Simulation summary

When NbO4V [Cmmm, orthorhombic] (uniaxial [100] strain of -4.5%, laterally clamped) is calculated with DFT-PBEsol, the density of states within about 0.2 eV of the Fermi level is 0.658 states/eV per atom, the spin polarisation near the Fermi level is 84.25 %, the largest spin moment on one atom is 1.471 μB, the energy relative to the unstrained cell is 40.15 meV/atom and the uniaxial stress, positive in tension is -26.12 GPa. We ran DFT-PBE on Mn3NRh [Pm-3m, cubic] (remark: doubtful: a missing or small moment may come from starting with too little spin, or none) and found that its density of states within about 0.2 eV of the Fermi level is 1.244 states/eV per atom, its shear modulus (Hill average) is 166.0 GPa, its Young's modulus (Hill average) is 418.9 GPa, its elastic constant C11 is 566.8 GPa, its elastic constant C12 is 155.4 GPa and its elastic constant C44 is 143.8 GPa.